Calculated properties

Dy2RbCl7 [#62] was studied in r2SCAN+rVV10 shifted to the HSE06 gap (remark: 4f levels left out), where its onset of direct absorption at 1 per μm equals 6.03 eV, its computed onset above band gap equals 0.22 eV, its onset of direct absorption at 10 per μm equals 6.53 eV, its direct absorption at 589 nm equals 0.00 per μm and its efficiency of an ideal solar cell 0.5 μm thick by direct absorption equals 0.0 %.

Within r2SCAN+U+rVV10 shifted to the HSE06 gap, Co2KCs3Br8 [#164] is found to have an onset of direct absorption at 1 per μm of 4.33 eV, a computed onset above band gap of 0.12 eV, an onset of direct absorption at 10 per μm of 4.58 eV, a direct absorption at 589 nm of 0.00 per μm and an efficiency of an ideal solar cell 0.5 μm thick by direct absorption of 0.0 %.

Within r2SCAN shifted to the HSE06 gap, Sc4Ba3O9 [#166] is found to have an onset of direct absorption at 1 per μm of 5.28 eV, a computed onset above band gap of 0.33 eV, an onset of direct absorption at 10 per μm of 5.55 eV, a direct absorption at 589 nm of 0.00 per μm and an efficiency of an ideal solar cell 0.5 μm thick by direct absorption of 0.0 %.

KLuSiS4 [P21] was studied in r2SCAN shifted to the HSE06 gap, where its onset of direct absorption at 1 per μm equals 4.26 eV, its computed onset above band gap equals 0.26 eV, its onset of direct absorption at 10 per μm equals 4.74 eV, its direct absorption at 589 nm equals 0.00 per μm and its efficiency of an ideal solar cell 0.5 μm thick by direct absorption equals 0.0 %.

NbNiLaBaO6 [#1] was studied in r2SCAN+U shifted to the HSE06 gap, where its onset of direct absorption at 1 per μm equals 4.79 eV, its computed onset above band gap equals 0.11 eV, its onset of direct absorption at 10 per μm equals 4.94 eV, its direct absorption at 589 nm equals 0.00 per μm and its efficiency of an ideal solar cell 0.5 μm thick by direct absorption equals 0.0 %.

Within r2SCAN shifted to the HSE06 gap, Cd3P2O8 [#14] is found to have an onset of direct absorption at 1 per μm of 5.46 eV, a computed onset above band gap of 1.40 eV, an onset of direct absorption at 10 per μm of 6.27 eV, a direct absorption at 589 nm of 0.00 per μm and an efficiency of an ideal solar cell 0.5 μm thick by direct absorption of 0.0 %.

BaAgCsBr4 [#11] was studied in r2SCAN+rVV10 shifted to the HSE06 gap, where its onset of direct absorption at 1 per μm equals 4.42 eV, its computed onset above band gap equals 0.27 eV, its onset of direct absorption at 10 per μm equals 5.45 eV, its direct absorption at 589 nm equals 0.00 per μm and its efficiency of an ideal solar cell 0.5 μm thick by direct absorption equals 0.0 %.

ZnTm2BaO5 [#62] was studied in r2SCAN shifted to the HSE06 gap (remark: 4f levels left out), where its onset of direct absorption at 1 per μm equals 5.42 eV, its computed onset above band gap equals 0.69 eV, its onset of direct absorption at 10 per μm equals 6.09 eV, its direct absorption at 589 nm equals 0.00 per μm and its efficiency of an ideal solar cell 0.5 μm thick by direct absorption equals 0.0 %.

Within r2SCAN shifted to the HSE06 gap+SOC, matlockite-type BiOCl is found to have an onset of direct absorption at 1 per μm of 3.86 eV, a computed onset above band gap of 0.62 eV, an onset of direct absorption at 10 per μm of 4.29 eV, a direct absorption at 589 nm of 0.00 per μm and an efficiency of an ideal solar cell 0.5 μm thick by direct absorption of 0.2 %.

Within r2SCAN shifted to the HSE06 gap, Bi2Sr2O5 [#46] is found to have an onset of direct absorption at 1 per μm of 3.03 eV, a computed onset above band gap of 0.35 eV, an onset of direct absorption at 10 per μm of 3.60 eV, a direct absorption at 589 nm of 0.00 per μm and an efficiency of an ideal solar cell 0.5 μm thick by direct absorption of 4.5 %.

BaPtAs2O8 [#12] was studied in r2SCAN shifted to the HSE06 gap, where its onset of direct absorption at 1 per μm equals 4.43 eV, its computed onset above band gap equals 1.10 eV, its onset of direct absorption at 10 per μm equals 5.07 eV, its direct absorption at 589 nm equals 0.00 per μm and its efficiency of an ideal solar cell 0.5 μm thick by direct absorption equals 0.1 %.

hexagonal elpasolite CrNaCs2F6 was studied in r2SCAN+U shifted to the HSE06 gap, where its onset of direct absorption at 1 per μm equals 8.32 eV, its computed onset above band gap equals 2.45 eV, its onset of direct absorption at 10 per μm equals 8.54 eV, its direct absorption at 589 nm equals 0.00 per μm and its efficiency of an ideal solar cell 0.5 μm thick by direct absorption equals 0.0 %.

Within r2SCAN+rVV10 shifted to the HSE06 gap, Ca(AsF6)2 [P-4m2] is found to have an onset of direct absorption at 1 per μm of 8.75 eV, a computed onset above band gap of 0.75 eV, an onset of direct absorption at 10 per μm of 9.01 eV, a direct absorption at 589 nm of 0.00 per μm and an efficiency of an ideal solar cell 0.5 μm thick by direct absorption of 0.0 %.

Within r2SCAN+U+rVV10 shifted to the HSE06 gap, VHg3S2F6 [#12] is found to have an onset of direct absorption at 1 per μm of 4.51 eV, a computed onset above band gap of 1.45 eV, an onset of direct absorption at 10 per μm of 4.78 eV, a direct absorption at 589 nm of 0.00 per μm and an efficiency of an ideal solar cell 0.5 μm thick by direct absorption of 0.4 %.

Within r2SCAN shifted to the HSE06 gap, VYCa2O6 [#14] is found to have an onset of direct absorption at 1 per μm of 3.34 eV, a computed onset above band gap of 0.13 eV, an onset of direct absorption at 10 per μm of 3.43 eV, a direct absorption at 589 nm of 0.00 per μm and an efficiency of an ideal solar cell 0.5 μm thick by direct absorption of 2.1 %.

VO(H2PO2)2·H2O [#15] was studied in r2SCAN+U+rVV10 shifted to the HSE06 gap, where its onset of direct absorption at 1 per μm equals 4.48 eV, its computed onset above band gap equals 0.19 eV, its onset of direct absorption at 10 per μm equals 6.61 eV, its direct absorption at 589 nm equals 0.00 per μm and its efficiency of an ideal solar cell 0.5 μm thick by direct absorption equals 0.0 %.

Within r2SCAN+rVV10 shifted to the HSE06 gap, C13H13NO2 [#4] is found to have an onset of direct absorption at 1 per μm of 3.81 eV, a computed onset above band gap of 0.10 eV, an onset of direct absorption at 10 per μm of 4.33 eV, a direct absorption at 589 nm of 0.00 per μm and an efficiency of an ideal solar cell 0.5 μm thick by direct absorption of 0.2 %.

C6H12O4·H2O [#5] was studied in r2SCAN+rVV10 shifted to the HSE06 gap, where its onset of direct absorption at 1 per μm equals 7.77 eV, its computed onset above band gap equals 0.35 eV, its onset of direct absorption at 10 per μm equals 7.85 eV, its direct absorption at 589 nm equals 0.00 per μm and its efficiency of an ideal solar cell 0.5 μm thick by direct absorption equals 0.0 %.

C8H7N3O3 [#9] was studied in r2SCAN+rVV10 shifted to the HSE06 gap, where its onset of direct absorption at 1 per μm equals 2.79 eV, its computed onset above band gap equals 0.07 eV, its onset of direct absorption at 10 per μm equals 3.01 eV, its direct absorption at 589 nm equals 0.00 per μm and its efficiency of an ideal solar cell 0.5 μm thick by direct absorption equals 7.2 %.

Ga2NiO4 [#74] was studied in r2SCAN+U shifted to the HSE06 gap, where its onset of direct absorption at 1 per μm equals 4.48 eV, its computed onset above band gap equals 1.36 eV, its onset of direct absorption at 10 per μm equals 5.11 eV, its direct absorption at 589 nm equals 0.00 per μm and its efficiency of an ideal solar cell 0.5 μm thick by direct absorption equals 0.2 %.

Within r2SCAN+rVV10 shifted to the HSE06 gap, CsLiCu2Cl4 [I222] is found to have an onset of direct absorption at 1 per μm of 4.89 eV, a computed onset above band gap of 0.92 eV, an onset of direct absorption at 10 per μm of 5.12 eV, a direct absorption at 589 nm of 0.00 per μm and an efficiency of an ideal solar cell 0.5 μm thick by direct absorption of 0.0 %.

Within r2SCAN shifted to the HSE06 gap, PuTlRb2O6 [#139] is found to have an onset of direct absorption at 1 per μm of 3.27 eV, a computed onset above band gap of 0.41 eV, an onset of direct absorption at 10 per μm of 3.44 eV, a direct absorption at 589 nm of 0.00 per μm and an efficiency of an ideal solar cell 0.5 μm thick by direct absorption of 3.0 %.

Within r2SCAN shifted to the HSE06 gap, BaSrGdNbO6 [P-1] is found to have an onset of direct absorption at 1 per μm of 4.76 eV, a computed onset above band gap of 0.14 eV, an onset of direct absorption at 10 per μm of 5.29 eV, a direct absorption at 589 nm of 0.00 per μm and an efficiency of an ideal solar cell 0.5 μm thick by direct absorption of 0.0 %.

C11H16O5 [#2] was studied in r2SCAN+rVV10 shifted to the HSE06 gap, where its onset of direct absorption at 1 per μm equals 5.37 eV, its computed onset above band gap equals 0.16 eV, its onset of direct absorption at 10 per μm equals 7.29 eV, its direct absorption at 589 nm equals 0.00 per μm and its efficiency of an ideal solar cell 0.5 μm thick by direct absorption equals 0.0 %.